Relaxed structures from a DFT study of interstitial Na at the 90° Shockley partial in Ge (Fd-3m)

They can include metastable forms and reference structures, such as a clean host or a free molecule. Learned potentials proposed many of the starting structures, and made any amorphous part.

The defect in the dipole's cell (Ge576Na, net moment 0.3 μB), relaxed in r2SCAN:
577
Lattice="19.6782 -19.7375 0.0104 21.9969 19.7375 -0.0297 0 0 16.0607" pbc="T T T"
Ge 20.517 -16.854 0.021
Ge 22.796 -16.015 0.016
Ge 15.741 -13.561 0.015
Ge 22.7 -13.558 0.011
Ge 18.058 -12.733 0.016
Ge 24.978 -12.692 0.008
Ge 11.01 -10.292 0.013
Ge 18.023 -10.266 0.011
Ge 24.948 -10.251 0.004
Ge 20.345 -9.449 0.009
Ge 20.373 -6.987 0.009
Ge 27.266 -6.997 -0.004
Ge 15.73 -6.157 0.003
Ge 22.697 -6.164 0.005
Ge 29.573 -6.198 0.019
Ge 8.612 -6.141 0.007
Ge 29.604 -3.754 0.03
Ge 15.83 -3.687 0.004
Ge 22.799 -3.703 0.006
Ge 3.831 -2.877 0.021
Ge 18.202 -2.878 0.003
Ge 25.13 -2.88 -0.002
Ge 18.516 -0.426 0.009
Ge 1.141 0.417 0.04
Ge 20.848 0.419 -0.01
Ge 35.536 2.822 0.011
Ge 7.675 2.918 -0.005
Ge 21.148 2.871 -0.001
Ge 14.357 3.019 0.015
Ge 23.494 3.702 -0.004
Ge 37.836 3.712 0.003
Ge 16.659 3.765 0.001
Ge 30.651 6.1 0.009
Ge 16.721 6.201 0.005
Ge 23.608 6.163 -0.005
Ge 33.002 6.939 -0.011
Ge 19.026 7.006 -0.003
Ge 25.95 6.975 -0.004
Ge 25.983 9.445 -0.006
Ge 12.159 9.455 -0.014
Ge 19.047 9.454 0
Ge 14.458 10.252 0.022
Ge 21.351 10.279 -0.008
Ge 28.314 10.264 0.004
Ge 21.318 12.735 -0.007
Ge 28.29 12.742 -0.008
Ge 16.72 13.503 -0.016
Ge 23.621 13.562 -0.012
Ge 23.526 16.023 -0.01
Ge 18.898 16.831 -0.012
Ge 3.503 -0.413 0.085
Ge 7.951 0.451 0.071
Ge 30.606 3.599 0.055
Ge 14.432 12.685 0.057
Ge 31.918 -3.006 0.161
Ge 13.923 0.642 0.273
Ge 32.489 -0.68 0.735
Ge 11.604 0.65 1.302
Ge 34.808 -0.638 1.741
Ge 11.043 3.002 1.84
Ge 12.197 -6.08 1.943
Ge 12.233 -3.575 1.873
Ge 24.331 0.407 1.939
Ge 8.718 7.067 1.937
Ge 17.055 -16.854 2.026
Ge 19.348 -16.013 2.026
Ge 19.239 -13.556 2.019
Ge 26.127 -13.526 2
Ge 14.509 -12.789 2.02
Ge 21.541 -12.73 2.016
Ge 14.505 -10.293 2.009
Ge 21.504 -10.274 2.012
Ge 28.378 -10.25 1.982
Ge 16.842 -9.459 2.021
Ge 30.691 -9.498 2.002
Ge 9.839 -9.434 2.023
Ge 23.807 -9.44 2.013
Ge 30.682 -7.08 2.01
Ge 16.875 -6.98 2.022
Ge 23.831 -6.989 2.011
Ge 9.844 -6.925 2.01
Ge 19.219 -6.168 2.018
Ge 26.141 -6.173 2.004
Ge 5.034 -3.687 2.034
Ge 19.323 -3.701 2.021
Ge 26.23 -3.72 2.006
Ge 35.224 -3.028 2.015
Ge 21.671 -2.874 2.011
Ge 28.541 -2.918 2.046
Ge 7.354 -2.826 2.043
Ge 14.675 -2.814 1.99
Ge 28.799 -0.458 1.964
Ge 21.96 -0.42 1.99
Ge 17.488 0.425 2.038
Ge 39.37 0.419 1.994
Ge 4.271 2.887 2.016
Ge 17.716 2.882 2.014
Ge 24.652 2.86 1.989
Ge 34.177 3.538 2.001
Ge 27.046 3.648 1.986
Ge 20.037 3.707 2.008
Ge 6.514 3.77 1.981
Ge 13.272 3.898 1.997
Ge 27.127 6.129 1.992
Ge 34.166 6.059 1.992
Ge 20.145 6.163 2.005
Ge 13.299 6.302 2.01
Ge 29.488 6.928 2.034
Ge 15.609 7.035 2.013
Ge 22.465 6.995 2.002
Ge 29.507 9.432 2.008
Ge 15.611 9.462 2.026
Ge 22.5 9.456 2.003
Ge 17.903 10.28 2.007
Ge 24.82 10.28 2
Ge 17.866 12.723 2.007
Ge 24.796 12.746 1.999
Ge 20.153 13.553 2.001
Ge 27.115 13.582 2
Ge 20.054 16.004 1.995
Ge 22.331 16.846 1.993
Ge 22.019 19.308 2.003
Ge 32.971 -6.291 2.106
Ge 15.176 -0.384 2.083
Ge 4.676 0.437 2.091
Ge 31.718 2.761 2.11
Ge 32.959 -3.87 2.17
Ge 7.088 -0.354 2.197
Ge 31.086 0.359 2.427
Ge 11.742 -0.357 3.605
Ge 35.767 0.356 3.84
Ge 11.129 -2.763 3.909
Ge 38.179 -0.441 3.944
Ge 27.655 0.381 3.938
Ge 9.89 3.854 3.862
Ge 9.874 6.277 3.921
Ge 20.519 -16.85 4.032
Ge 22.797 -16.008 4.032
Ge 15.732 -13.581 4.02
Ge 22.694 -13.558 4.023
Ge 18.052 -12.747 4.024
Ge 24.981 -12.727 4.017
Ge 11.007 -10.299 4.024
Ge 18.023 -10.281 4.021
Ge 24.94 -10.284 4.015
Ge 20.345 -9.459 4.02
Ge 27.232 -9.467 3.998
Ge 13.335 -9.426 4.009
Ge 20.375 -6.997 4.019
Ge 27.233 -7.041 4.009
Ge 13.351 -6.921 3.984
Ge 29.543 -6.311 4.014
Ge 22.694 -6.167 4.017
Ge 8.681 -6.055 4.029
Ge 15.712 -6.128 4.027
Ge 29.569 -3.906 4.027
Ge 36.337 -3.777 4.049
Ge 22.796 -3.71 4.013
Ge 15.786 -3.647 4.035
Ge 8.671 -3.534 4.021
Ge 3.799 -2.885 4.03
Ge 18.179 -2.863 4.03
Ge 25.118 -2.887 4.008
Ge 3.477 -0.422 4.036
Ge 25.343 -0.43 3.983
Ge 1.15 0.425 4.012
Ge 20.865 0.417 4.032
Ge 28.161 2.811 4.027
Ge 35.495 2.827 3.978
Ge 14.294 2.909 3.98
Ge 21.16 2.871 4.01
Ge 7.626 3.017 4.015
Ge 16.605 3.714 4.017
Ge 23.507 3.699 3.997
Ge 37.817 3.688 3.991
Ge 16.699 6.166 4.019
Ge 23.62 6.166 4.002
Ge 32.999 6.93 4.008
Ge 19.008 6.985 4.011
Ge 25.964 6.981 3.997
Ge 12.161 7.071 4.015
Ge 19.037 9.436 4.01
Ge 12.153 9.488 4.022
Ge 26.001 9.46 4
Ge 14.466 10.241 4.043
Ge 21.34 10.27 4.01
Ge 28.338 10.299 4.008
Ge 21.307 12.727 4.008
Ge 28.338 12.794 4.001
Ge 16.719 13.519 4.027
Ge 23.609 13.553 4.004
Ge 23.503 16.01 4
Ge 18.902 16.846 4.002
Ge 18.495 -0.41 4.085
Ge 14.034 0.448 4.062
Ge 30.603 3.58 4.139
Ge 30.646 6.085 4.071
Ge 14.45 12.662 4.08
Ge 31.798 -3.007 4.186
Ge 8.053 0.629 4.3
Ge 31.234 -0.655 4.728
Ge 10.362 0.64 5.341
Ge 28.91 -0.649 5.746
Ge 39.355 0.412 5.948
Ge 10.924 2.981 5.87
Ge 17.026 -16.862 6.032
Ge 19.329 -16.026 6.037
Ge 19.228 -13.565 6.034
Ge 26.125 -13.51 6.039
Ge 14.557 -12.737 6.027
Ge 21.533 -12.74 6.033
Ge 14.529 -10.259 6.013
Ge 21.494 -10.284 6.03
Ge 28.385 -10.26 6
Ge 23.797 -9.458 6.022
Ge 30.685 -9.464 6.038
Ge 9.837 -9.439 6.033
Ge 16.861 -9.444 6.026
Ge 16.889 -6.975 6.023
Ge 23.814 -7.01 6.025
Ge 30.679 -7.043 6.045
Ge 9.844 -6.934 6.032
Ge 19.231 -6.166 6.025
Ge 26.12 -6.207 6.017
Ge 12.192 -6.088 6.008
Ge 26.177 -3.771 6.019
Ge 5.016 -3.708 6.025
Ge 19.338 -3.705 6.024
Ge 12.219 -3.586 5.982
Ge 28.48 -3.027 6.006
Ge 21.683 -2.875 6.022
Ge 35.17 -2.923 6.032
Ge 7.318 -2.822 6.018
Ge 34.892 -0.457 5.958
Ge 21.975 -0.423 6.031
Ge 24.305 0.423 6.007
Ge 4.277 2.9 6.027
Ge 17.703 2.874 6.026
Ge 24.626 2.874 6.014
Ge 13.234 3.742 5.998
Ge 20.033 3.699 6.016
Ge 26.996 3.688 6.007
Ge 34.32 3.672 6.019
Ge 6.525 3.793 6.042
Ge 34.234 6.147 6.009
Ge 13.268 6.187 6.006
Ge 20.142 6.16 6.017
Ge 27.108 6.157 6.015
Ge 8.734 7.046 5.956
Ge 15.575 6.989 6.029
Ge 22.466 6.983 6.012
Ge 29.46 6.974 6.039
Ge 15.595 9.428 6.046
Ge 22.499 9.445 6.013
Ge 29.496 9.46 6.022
Ge 17.896 10.247 6.021
Ge 24.821 10.266 6.011
Ge 17.87 12.689 6.019
Ge 24.791 12.733 6.007
Ge 20.149 13.554 6.015
Ge 27.108 13.563 6.008
Ge 20.059 16.012 6.012
Ge 22.339 16.851 6.01
Ge 22.042 19.318 5.984
Ge 32.977 -6.269 6.091
Ge 32.953 -3.847 6.146
Ge 14.63 -2.813 6.068
Ge 6.806 -0.385 6.127
Ge 4.504 0.433 6.066
Ge 17.316 0.43 6.095
Ge 31.997 2.801 6.118
Ge 14.891 -0.346 6.201
Ge 32.616 0.392 6.439
Ge 10.228 -0.388 7.617
Ge 27.92 0.344 7.834
Ge 10.85 -2.8 7.915
Ge 36.042 0.387 7.924
Ge 9.891 3.842 7.91
Ge 20.517 -16.853 8.042
Ge 22.796 -16.015 8.042
Ge 15.742 -13.558 8.04
Ge 22.7 -13.557 8.039
Ge 18.059 -12.732 8.043
Ge 24.978 -12.692 8.037
Ge 11.009 -10.29 8.043
Ge 18.023 -10.265 8.04
Ge 24.949 -10.25 8.033
Ge 13.346 -9.449 8.023
Ge 20.345 -9.448 8.038
Ge 27.251 -9.434 8.008
Ge 13.376 -6.961 7.999
Ge 20.373 -6.986 8.038
Ge 27.267 -6.995 8.025
Ge 15.731 -6.156 8.032
Ge 22.697 -6.164 8.034
Ge 29.576 -6.195 8.047
Ge 8.612 -6.142 8.037
Ge 36.323 -3.795 8.015
Ge 8.527 -3.665 8.027
Ge 15.831 -3.687 8.033
Ge 22.798 -3.703 8.034
Ge 3.83 -2.877 8.049
Ge 18.203 -2.878 8.032
Ge 25.128 -2.881 8.023
Ge 18.517 -0.425 8.038
Ge 25.499 -0.435 7.951
Ge 38.344 -0.438 7.989
Ge 20.849 0.419 8.017
Ge 28.186 2.813 7.974
Ge 35.537 2.826 8.022
Ge 7.675 2.918 8.025
Ge 21.148 2.871 8.027
Ge 14.358 3.019 8.046
Ge 30.587 3.614 8.008
Ge 23.494 3.703 8.024
Ge 37.837 3.714 8.023
Ge 16.66 3.765 8.033
Ge 30.645 6.111 8.032
Ge 16.721 6.201 8.036
Ge 23.608 6.164 8.025
Ge 9.867 6.263 7.965
Ge 33 6.942 8.012
Ge 12.165 7.036 8.009
Ge 19.026 7.006 8.028
Ge 25.949 6.976 8.025
Ge 25.982 9.445 8.024
Ge 12.16 9.456 8.016
Ge 19.048 9.454 8.031
Ge 21.352 10.279 8.021
Ge 28.314 10.265 8.034
Ge 21.318 12.735 8.019
Ge 28.29 12.742 8.022
Ge 16.72 13.507 8.017
Ge 23.621 13.563 8.017
Ge 23.526 16.023 8.016
Ge 18.896 16.832 8.018
Ge 29.608 -3.749 8.054
Ge 3.502 -0.413 8.111
Ge 1.14 0.418 8.059
Ge 7.95 0.451 8.101
Ge 14.459 10.254 8.054
Ge 14.433 12.686 8.089
Ge 31.92 -2.984 8.187
Ge 13.924 0.642 8.304
Ge 32.473 -0.637 8.72
Ge 11.604 0.65 9.333
Ge 34.816 -0.625 9.767
Ge 12.233 -3.575 9.903
Ge 11.043 3.002 9.871
Ge 17.07 -16.851 10.039
Ge 19.241 -13.553 10.047
Ge 26.127 -13.525 10.029
Ge 14.515 -12.783 10.047
Ge 21.543 -12.73 10.045
Ge 14.506 -10.287 10.039
Ge 21.503 -10.274 10.041
Ge 28.378 -10.249 10.012
Ge 16.845 -9.456 10.05
Ge 30.692 -9.496 10.032
Ge 23.805 -9.442 10.043
Ge 30.683 -7.077 10.039
Ge 23.827 -6.993 10.041
Ge 9.844 -6.924 10.04
Ge 19.22 -6.167 10.048
Ge 26.135 -6.18 10.033
Ge 12.197 -6.08 9.974
Ge 26.216 -3.73 10.034
Ge 35.219 -3.02 10.045
Ge 21.671 -2.874 10.04
Ge 14.676 -2.814 10.02
Ge 28.714 -0.485 9.983
Ge 21.957 -0.42 10.018
Ge 24.327 0.408 9.964
Ge 39.392 0.423 10.006
Ge 4.27 2.888 10.044
Ge 17.718 2.881 10.044
Ge 24.649 2.86 10.019
Ge 27.043 3.649 10.013
Ge 34.188 3.559 10.009
Ge 20.039 3.706 10.039
Ge 6.513 3.77 10.011
Ge 13.272 3.898 10.027
Ge 27.126 6.13 10.022
Ge 34.167 6.078 10.022
Ge 20.146 6.162 10.035
Ge 13.3 6.303 10.041
Ge 15.609 7.034 10.044
Ge 22.465 6.994 10.032
Ge 8.719 7.068 9.967
Ge 29.507 9.432 10.039
Ge 22.5 9.456 10.032
Ge 17.904 10.279 10.038
Ge 24.821 10.28 10.03
Ge 17.868 12.723 10.036
Ge 24.797 12.746 10.029
Ge 20.157 13.549 10.029
Ge 27.116 13.582 10.031
Ge 20.06 15.998 10.017
Ge 22.336 16.845 10.023
Ge 22.035 19.308 10.029
Ge 19.359 -16.01 10.051
Ge 9.838 -9.433 10.053
Ge 16.876 -6.978 10.052
Ge 32.97 -6.283 10.135
Ge 5.034 -3.687 10.063
Ge 19.324 -3.7 10.051
Ge 28.527 -2.943 10.071
Ge 7.354 -2.826 10.073
Ge 15.177 -0.384 10.114
Ge 4.674 0.437 10.118
Ge 17.49 0.425 10.069
Ge 31.632 2.801 10.082
Ge 29.486 6.927 10.063
Ge 15.612 9.461 10.056
Ge 32.953 -3.858 10.194
Ge 7.087 -0.354 10.226
Ge 30.982 0.344 10.387
Ge 11.742 -0.357 11.636
Ge 11.129 -2.763 11.94
Ge 35.902 0.346 11.884
Na 33.242 1.238 11.86
Ge 9.889 3.855 11.892
Ge 24.981 -12.728 12.048
Ge 24.939 -10.285 12.046
Ge 27.231 -9.469 12.028
Ge 13.336 -9.425 12.04
Ge 20.375 -6.995 12.049
Ge 27.229 -7.043 12.04
Ge 13.351 -6.921 12.014
Ge 29.54 -6.315 12.044
Ge 22.694 -6.167 12.048
Ge 22.793 -3.711 12.044
Ge 25.113 -2.89 12.04
Ge 38.274 -0.465 11.981
Ge 25.322 -0.432 12.015
Ge 1.156 0.426 12.043
Ge 27.629 0.384 11.976
Ge 14.294 2.909 12.011
Ge 21.162 2.87 12.042
Ge 35.585 2.872 12
Ge 7.624 3.017 12.045
Ge 16.606 3.712 12.047
Ge 23.51 3.699 12.03
Ge 37.889 3.719 12.022
Ge 16.699 6.165 12.049
Ge 23.62 6.166 12.034
Ge 9.874 6.278 11.951
Ge 32.998 6.932 12.042
Ge 19.009 6.984 12.041
Ge 25.964 6.981 12.029
Ge 12.161 7.072 12.045
Ge 19.038 9.435 12.04
Ge 26.001 9.46 12.031
Ge 21.341 10.269 12.041
Ge 28.339 10.297 12.04
Ge 21.309 12.725 12.038
Ge 28.338 12.793 12.032
Ge 23.61 13.552 12.035
Ge 23.506 16.009 12.03
Ge 18.916 16.818 12.033
Ge 20.522 -16.849 12.062
Ge 22.799 -16.008 12.062
Ge 15.743 -13.557 12.051
Ge 22.694 -13.558 12.054
Ge 18.064 -12.737 12.054
Ge 11.007 -10.296 12.056
Ge 18.027 -10.273 12.052
Ge 20.348 -9.456 12.05
Ge 8.681 -6.055 12.06
Ge 15.713 -6.128 12.058
Ge 29.561 -3.911 12.059
Ge 36.337 -3.772 12.076
Ge 15.787 -3.647 12.065
Ge 8.67 -3.533 12.052
Ge 3.801 -2.886 12.061
Ge 18.181 -2.863 12.061
Ge 3.481 -0.422 12.067
Ge 18.497 -0.41 12.116
Ge 14.035 0.448 12.092
Ge 20.868 0.416 12.064
Ge 28.15 2.81 12.058
Ge 30.646 6.088 12.102
Ge 12.153 9.49 12.052
Ge 14.467 10.244 12.072
Ge 14.451 12.665 12.107
Ge 16.721 13.521 12.055
Ge 31.79 -3.012 12.215
Ge 30.589 3.582 12.18
Ge 8.052 0.629 12.33
Ge 31.164 -0.677 12.768
Ge 10.361 0.64 13.371
Ge 28.863 -0.655 13.791
Ge 10.923 2.981 13.9
Ge 14.528 -10.259 14.044
Ge 28.385 -10.259 14.031
Ge 26.117 -6.211 14.049
Ge 12.192 -6.088 14.039
Ge 12.219 -3.586 14.013
Ge 28.472 -3.038 14.042
Ge 7.318 -2.822 14.049
Ge 34.902 -0.455 13.994
Ge 24.305 0.423 14.048
Ge 39.381 0.415 14
Ge 24.628 2.874 14.049
Ge 13.233 3.742 14.027
Ge 20.034 3.698 14.047
Ge 27 3.686 14.046
Ge 34.233 6.146 14.041
Ge 13.268 6.187 14.036
Ge 20.143 6.159 14.048
Ge 27.109 6.156 14.047
Ge 8.734 7.046 13.986
Ge 22.467 6.983 14.044
Ge 22.5 9.445 14.045
Ge 17.896 10.246 14.049
Ge 24.821 10.266 14.042
Ge 17.871 12.688 14.047
Ge 24.791 12.732 14.039
Ge 20.152 13.548 14.047
Ge 27.108 13.563 14.039
Ge 22.346 16.848 14.042
Ge 22.061 19.316 14.021
Ge 17.042 -16.86 14.079
Ge 19.341 -16.023 14.072
Ge 19.231 -13.563 14.068
Ge 26.125 -13.51 14.07
Ge 14.558 -12.738 14.062
Ge 21.535 -12.74 14.064
Ge 21.494 -10.283 14.062
Ge 23.797 -9.459 14.053
Ge 30.685 -9.463 14.068
Ge 9.836 -9.44 14.066
Ge 16.862 -9.445 14.058
Ge 16.889 -6.976 14.054
Ge 23.812 -7.012 14.056
Ge 30.678 -7.043 14.076
Ge 9.844 -6.935 14.062
Ge 32.977 -6.269 14.119
Ge 19.231 -6.167 14.056
Ge 26.169 -3.776 14.053
Ge 5.017 -3.709 14.057
Ge 19.337 -3.706 14.055
Ge 21.683 -2.876 14.055
Ge 35.174 -2.924 14.062
Ge 14.631 -2.814 14.099
Ge 21.974 -0.424 14.066
Ge 4.504 0.433 14.099
Ge 17.317 0.43 14.125
Ge 4.275 2.9 14.059
Ge 17.703 2.873 14.057
Ge 34.338 3.667 14.058
Ge 6.524 3.793 14.073
Ge 15.574 6.989 14.058
Ge 29.463 6.967 14.077
Ge 15.594 9.428 14.075
Ge 29.497 9.455 14.055
Ge 20.068 16.004 14.05
Ge 32.955 -3.846 14.174
Ge 6.806 -0.384 14.159
Ge 14.892 -0.346 14.231
Ge 31.989 2.809 14.196
Ge 32.573 0.353 14.528
Ge 10.228 -0.389 15.648
Ge 10.85 -2.8 15.945
Ge 27.929 0.346 15.895
Ge 9.891 3.842 15.941
Ge 27.25 -9.435 16.04
Ge 13.376 -6.962 16.03
Ge 36.326 -3.799 16.046
Ge 25.506 -0.435 15.991
Ge 38.344 -0.44 16.024
Ge 36.04 0.384 15.97
Ge 28.199 2.813 16.012
Ge 9.866 6.263 15.995
Ge 12.165 7.035 16.039
Ge 13.346 -9.45 16.055
Ge 8.527 -3.665 16.058
